Calculated properties

r²SCAN gives a F_O-Sn_Si pair in α-quartz silicon(IV) oxide (P3221) (charge +1, atom: O with 1 Si at 1.63 Å and 1 Sn at 1.91 Å, 1.8 Å from the defect) a ground-state q_Bader(O) of -1.37 e and an O Bader charge variation ΔQ with respect to the perfect lattice of 0.25 e.